First-principles data

We ran HISS on MnIrNiAl [Pmmm] (remark: doubtful: it relaxed to a cell whose proportions differ from the given one's by over 8%) and found that its density of electronic states g(E) within roughly 0.2 eV on either side of the Fermi level is 0.143 states/eV per atom, its spin polarisation in the vicinity of the Fermi level is 58.51 % and its largest single-site spin moment (m_max) is 4.159 μ_B.